## Sr2MgZn (P4mm)
HSE results
remark: without LO-TO splitting
highest zone-center phonon frequency: 189 cm⁻¹